DFT results

CHCCCH on the (110) surface of molybdenum by rev-vdW-DF2 (remark: this method missed its lab check on binding energies) -> ΔG<sub>ads</sub> (harmonic approximation, 200 °C, 10 Pa) -4.47 eV, ΔG<sub>ads</sub> (harmonic approximation, 300 °C, 10 Pa) -4.18 eV, ΔG<sub>ads</sub> (harmonic approximation, 400 °C, 10 Pa) -3.89 eV